Task: estimate the r²SCAN result for a neutral V_Mg center in MgBeTe2 in I-42d (Mg-rich conditions).
Answer: energy of formation 4.01 eV

Task: estimate the r²SCAN result for a neutral V_O center in BaHf(BO3)2 in R-3c (O-rich conditions).
Answer: energy of formation 6.56 eV

Task: estimate the r²SCAN result for a neutral V_O center in lanthanum(III) tungstate in Pbcn (O-rich conditions).
Answer: energy of formation 5.35 eV

Task: estimate the r²SCAN result for a neutral V_O center in BaGa(BO3)F2 in P63/m (O-rich conditions).
Answer: energy of formation 5.42 eV

Q: What does r²SCAN give for a neutral V_Fe center in MnFe6Ga6 in R-3m (Fe-rich conditions)?
A: The energy of formation is 0.57 eV.

Q: What does r²SCAN give for a neutral V_Ca center in CaPtZn2 in Pnma (Ca-rich conditions)?
A: The energy of formation is 2.39 eV.

Q: What does r²SCAN give for a neutral S vacancy in CoAsS in Pca21 (S-rich)?
A: The energy of formation is 3.50 eV.

Task: estimate the r²SCAN result for a neutral V_Ni center in NiGaSn in F-43m (Ni-rich conditions).
Answer: energy of formation 0.91 eV

Q: What does r²SCAN give for a neutral V_Cu center in Na2Cu2ThTe4 in C2/m (Cu-rich conditions)?
A: The energy of formation is 0.22 eV.

Task: estimate the r²SCAN result for a neutral V_O center in ordered AgIn0.5Al0.5O2 in P2/m (O-rich conditions).
Answer: energy of formation 3.59 eV

Q: What does r²SCAN give for a neutral V_Ga center in La2GaTe in Cmcm (Ga-rich conditions)?
A: The energy of formation is 2.26 eV.

Q: What does r²SCAN give for a neutral V_N center in ThNiBN in P4/nmm (N-rich conditions)?
A: The energy of formation is 3.57 eV.

Q: What does r2SCAN+rVV10 give for a neutral V_Se center in Rb2HgSe2 in Pbam (Se-rich conditions)?
A: The energy of formation is 1.90 eV.

Task: estimate the HSE result for a neutral O vacancy in α-GaAsO4 in P3121 (O-rich).
Answer: energy of formation 2.82 eV

Task: estimate the r²SCAN result for a neutral V_Se center in AgZn2AlSe4 in I-42m (Se-rich conditions).
Answer: energy of formation 3.08 eV

Task: estimate the r2SCAN+rVV10 result for a neutral V_Te center in Al2GeTe in I-42d (Te-rich conditions).
Answer: energy of formation 3.89 eV

Q: What does r2SCAN+rVV10 give for a neutral Br vacancy in Rb2SbBr5 in Pnma (Br-rich)?
A: The energy of formation is 2.04 eV.

Q: What does r²SCAN give for a neutral V_O center in Er5Rh2O12 in C2/m (O-rich conditions)?
A: The energy of formation is 2.25 eV.

Task: estimate the r²SCAN result for a neutral V_Gd center in gadolinium scandate in P63cm (Gd-rich conditions).
Answer: energy of formation 14.08 eV

Q: What does r²SCAN give for a neutral V_Pd center in Sm2PdGa3 in Cm (Pd-rich conditions)?
A: The energy of formation is 2.31 eV.

Task: estimate the r2SCAN+rVV10 result for a neutral V_Cd center in Cd3BeTe4 in I-42m (Cd-rich conditions).
Answer: energy of formation 2.74 eV

Q: What does r²SCAN give for a neutral O vacancy in LaCu3Ru4O12 in Im-3 (O-rich)?
A: The energy of formation is 3.67 eV.

Q: What does r²SCAN give for a neutral V_O center in La2Ir2O7 in Fd-3m (O-rich conditions)?
A: The energy of formation is 4.07 eV.

Q: What does r2SCAN+rVV10 give for a neutral V_Se center in AgCd2GaSe2S2 in Cm (Se-rich conditions)?
A: The energy of formation is 1.31 eV.